Simulation summary

tetragonal Al4AgNi2Rh (P4/mmm, No. 123) by PBEsol → intrinsic resistivity at 300 K 12.6 uOhm cm
WP4 (C2/c) by r²SCAN (remark: doubtful) → intrinsic resistivity at 300 K 39.3 uOhm cm
tetragonal Mo3WTa2 (P4/mmm, No. 123) by r²SCAN → intrinsic resistivity at 300 K 4.5 uOhm cm
trigonal ZrAl (P-3m1, No. 164) by r²SCAN (remark: doubtful) → intrinsic resistivity at 300 K 55.2 uOhm cm [expt.: ZrAl (Cmcm): resistivity = 105 μΩ cm (293 K)]
hexagonal Ag3Cu2La (P6/mmm, No. 191), lattice fixed to that of LaPt2Ag3 by r²SCAN → intrinsic resistivity at 300 K 25.6 uOhm cm
orthorhombic AlCuAg (Ama2, No. 40) by PBEsol → intrinsic resistivity at 300 K 6.0 uOhm cm
trigonal Cu2InPd3 (P-3m1, No. 164) by PBEsol → intrinsic resistivity at 300 K 7.2 uOhm cm
tetragonal Zn2AgY3 (P4/mmm, No. 123) by PBEsol → intrinsic resistivity at 300 K 61.0 uOhm cm
cubic InCu2 (Fd-3m, No. 227) by r²SCAN → intrinsic resistivity at 300 K 7.1 uOhm cm
cubic AlPdCuZr (F-43m, No. 216) by PBEsol → intrinsic resistivity at 300 K 46.8 uOhm cm
hexagonal TaMoC2 (P63/mmc, No. 194) by r²SCAN → intrinsic resistivity at 300 K 40.0 uOhm cm
alpha-ZrSi by r²SCAN → intrinsic resistivity at 300 K 19.8 uOhm cm [expt.: resistivity = 49.4 μΩ cm (B27)]